DFT results

Crystal & Symmetry & System & Functional & Remark & Result \\
\hline
4H-SiC & #186 & $\mathrm{Ge_{Si}}$-$\mathrm{V_{Si}}$ associate, lowest-energy structure on the migration pathway & HSE06 hybrid DFT & a rival form or path lies close; the pair may not be bound; the supercell may bias an open shell's anisotropy; not checked against measurements & lowest diagonal component of the elastic dipole tensor in its principal axes, for charge state -2 and a Fermi level at the valence band edge (positive if it swells the crystal) 5.0 eV; intermediate principal value of the elastic dipole tensor (positive = expansive) for charge state -2, Fermi level at the VBM 5.8 eV; largest principal value of the elastic dipole tensor in charge state -2 with the Fermi level at the VBM (positive for lattice expansion) 17.8 eV \\
vapor-phase elimination of atomic F from OsO$_3$F$_2$ to give OsO$_3$F & - & - & ωB97M-V//ωB97X-D3(BJ) & not checked against measurements & BDE at 0 K 2.85 eV \\